Simulation summary

Within transition-state theory on rev-vdW-DF2//r²SCAN+rVV10, dichlorobis(cyclopentadienyl)hafnium adsorbed on a full inhibitor layer of bis(dimethylamino)dimethylsilane (bound by SiMe2(NMe2)2 + H* → SiC4H12N* + C2H7N; 2.1 per nm²), less one molecule per cell, on amorphous SiO2 with 4.1 OH per nm² (1.45 nm² cell, gas at 10 Pa) (remark: not checked against measurements; one patch of a glass that a learned potential made; the reference layer relaxed to a lower form; the slab has a lower form; with estimated vibrations) is found to have a log10 of the equilibrium fractional coverage by the intact molecule at 250 °C, ignoring reactions of -6.9.